Simulation summary

Compound; Symmetry; System; Theory; Energy relative to the unstrained cell [meV/atom]; Uniaxial stress, positive in tension [GPa]
Mo7WN8; #187; -3% uniaxial strain along [1-100], other dimensions held; GGA-PBEsol; 19.65; -21.76